Formula	Symmetry	Method	Heat of formation [eV/atom]
ScCo₃C	Cmcm	r2SCAN meta-GGA	-0.11
infinite-layer SrFeO₂	-	r2SCAN+U+rVV10	-2.33